Computed values

- Pt2ZnAl(102) slab (space group P4/mmm, tetragonal): DFT (r2SCAN) work function Φ 5.0 eV
- Zr5Sn3Se(10-11) slab (space group P63/mcm, hexagonal): DFT (r2SCAN) work function Φ 3.8 eV